With RPBE//rev-vdW-DF2, we obtain for CHCHCCHO* → CHCHCCH* + O* on Ir(100) (remark: the barrier may be too low, as DFT didn't follow the whole path) an energy barrier for the surface reaction from the adsorbed initial state of 1.09 eV.
With r2SCAN+rVV10//rev-vdW-DF2, we obtain for the reaction N2H4* → NH2NH* + H* on Ru(0001) precovered with 2.0 tmm per nm² (1.02 nm² cell, tmm: trimethylenemethane) (remark: the same calculation in rev-vdW-DF2 missed its lab check on clean surfaces' barriers) an energy barrier for the surface reaction from the adsorbed initial state of 0.73 eV, an activation energy of the reverse reaction from the separately adsorbed products of 1.74 eV and a difference in gas-referenced transition-state energy between the covered and clean surfaces (covered − clean) of 0.24 eV.